Computed values

α-cristobalite SiO2(101) with 2.4 OSiMe3 and 2.4 OH per nm², band of the symmetric C-H stretch of CH3 bonded to Si (the lower in wavenumber of 2 such; one mode per cell) at the reacting site after the step O-H* + HfCl4 → O-HfCl3* + HCl, 1.6 nm² cell by r2SCAN+rVV10 (remark: such values missed their lab check in r2SCAN+rVV10; one of several forms of this termination; the product may have lower forms) => harmonic normal-mode frequency 2964 cm-1, anharmonic frequency (Morse estimate) 2838 cm-1, vibrational wavenumber in the harmonic approximation with hydrogen exchanged for deuterium 2135 cm-1